First-principles data

ordered Mg₀.₈₇₅Cd₀.₁₂₅O in R3̄m, at the lattice parameters of Mg₇ZnO₈ by r2SCAN → directionally averaged hole effective mass (harmonic mean) 1.419 m_e